Calculated properties

r2SCAN with HSE06 band edges run on monoclinic HfO2 (P21/c), Cr on Hf's site (remark: this method missed its lab check on levels) finished: ZPL energy for electron capture by the 0 charge state = 3.89 eV, lattice relaxation energy for electron capture by the 0 charge state = 1.07 eV, average phonon energy ⟨ħω⟩ for electron trapping at a defect of charge 0 = 75 meV, S (Huang–Rhys, lower bound) for e⁻ capture at q = 0 = 14.3, classical CC-diagram barrier to nonradiative electron trapping by a defect of charge 0 = 1.86 eV, spectral width of the emission at room temperature (e⁻ capture, initial q = 0) = 0.70 eV